First-principles data

adsorbed AlCl3 on the Al-terminated (110) surface of Al3Ti at a preadsorbed Al coverage of 17.1 atoms nm⁻² (periodic surface cell of 1.4 square nanometres) was studied in rev-vdW-DF2 (remark: the surface itself rearranges), where its adsorption-induced work function change equals 0.56 eV and its highest adsorbate normal-mode frequency (harmonic approximation) equals 502 cm^-1. HCOOH adsorbed on Mo(110) with an O precoverage of 6.2 nm⁻² (slab area 1.12 × 10⁻¹⁴ cm² per cell) was studied in rev-vdW-DF2, where its adsorption-induced work function change equals -0.23 eV.